* bare W(110), tricarbonyl(cycloheptatriene)molybdenum adsorbed on a full inhibitor layer of 3-hexyne (bound by hexyne → C6H9* + ½ H2; 3.4 per nm²), 1.48 nm² cell: transition-state theory on r²SCAN+rVV10 (remark: not checked against measurements; with estimated vibrations) Arrhenius E<sub>des</sub> for intact molecular desorption at 250 °C 0.51 eV, lg(A/s⁻¹) for desorption of the undissociated molecule, T = 250 °C 17.9, log10 of the rate coefficient for molecular desorption in s⁻¹ at 150 °C 11.8, log10 of the rate coefficient for molecular desorption in s⁻¹ at 250 °C 13.0
* amorphous SiO2 with 4.1 OH per nm², MoO2Br2 adsorbed on a full inhibitor layer of bis(dimethylamino)dimethylsilane (bound by SiMe2(NMe2)2 + H* → SiC4H12N* + C2H7N; 2.1 per nm²), 1.45 nm² cell: transition-state theory on optB88-vdW//r²SCAN+rVV10 (remark: not checked against measurements; one patch of a glass that a learned potential made; the slab has a lower form; with estimated vibrations) Arrhenius E<sub>des</sub> for intact molecular desorption at 400 °C 0.82 eV, log10 of the rate coefficient for molecular desorption in s⁻¹ at 250 °C 10.2, log10 of the rate coefficient for molecular desorption in s⁻¹ at 400 °C 12.0, log10 of the rate coefficient for molecular desorption in s⁻¹ at 550 °C 13.1